DFT results

Calculations on Ba3CoTa2O9 (P-3m1) with HSE06 yield a highest Co on-site moment magnitude within atom-centered spheres of 2.67 μB.

Calculations on trigonal RbCdIrCl6 (P312) with r²SCAN+rVV10 yield a density-of-states mass of conduction electrons of 10 mₑ, a CB effective density of states at room temperature of 7.9e+20 cm^-3, a splitting between the lowest and second-lowest conduction bands of 0.05 eV, a mh* of 6.9 mₑ, a hole density-of-states effective mass of 12 mₑ and a VB effective density of states at room temperature of 1.1e+21 cm^-3.